DFT results

1. (001) monoclinic Ni<sub>4</sub>B<sub>3</sub> surface (C2/c), no spin: r2SCAN meta-GGA specific surface energy 2.11 J m-2
2. (110) orthorhombic CsAgZrTe<sub>2</sub>S surface (Cmcm): r2SCAN+rVV10 specific surface energy 0.48 J m-2
3. (211) tetragonal Ag<sub>3</sub>Ge<sub>5</sub>As<sub>4</sub>P<sub>2</sub> surface (I-42m): r2SCAN meta-GGA (remark: perhaps lowered by a distortion) specific surface energy 0.81 J m-2
4. (110) orthorhombic B<sub>6</sub>AsP<sub>5</sub> surface (C222): r2SCAN meta-GGA specific surface energy 1.98 J m-2
5. Li2CuGaAl2Ge6N12 (Pc), (010) surface: r2SCAN meta-GGA specific surface energy 1.79 J m-2
6. (01-1) triclinic Os<sub>2</sub>SbP<sub>7</sub> surface (P1): r2SCAN+rVV10 (remark: may be polar) specific surface energy 1.11 J m-2
7. (012) orthorhombic SiO<sub>2</sub> surface (P2<sub>1</sub>2<sub>1</sub>2<sub>1</sub>): r2SCAN meta-GGA specific surface energy 2.24 J m-2; vs observed: SiO2 (amorphous): mean surface energy = 0.27 J/m² (surface enthalpy)
8. (001) monoclinic CsPd<sub>2</sub>GeAs surface (P2<sub>1</sub>/m): r2SCAN meta-GGA specific surface energy 0.28 J m-2
9. (100) cubic La<sub>3</sub>Y<sub>2</sub>Al<sub>3</sub>O<sub>12</sub> surface (Ia-3d): r2SCAN meta-GGA (remark: may be polar) specific surface energy 1.57 J m-2
10. NaYZn2S4 (P-3m1), (0001) surface: r2SCAN+rVV10 specific surface energy 0.69 J m-2
11. (201) monoclinic V<sub>3</sub>O surface (C2/m): r2SCAN meta-GGA specific surface energy 2.00 J m-2
12. CdSnO3 (Pnma), (014) surface: r2SCAN meta-GGA specific surface energy 1.40 J m-2